We ran r²SCAN+rVV10 on MoOCl4 adsorbed on a full inhibitor layer of acetylacetone (enol) (bound by Hacac → C5H7O2* + ½ H2; 2.7 per nm²), less one molecule per cell, on clean (110) facet of W (A = 1.48 nm² per cell) and found that its closest Mo···W contact, Mo of the molecule to W of the surface is 2.65 angstrom, its closest O···W contact, O of the molecule to W of the surface is 1.84 angstrom, its z-position of the precursor Mo relative to the top heavy atom of the undisturbed layer is -1.1 angstrom and its net Bader charge of the adsorbed molecule is -2.15 e.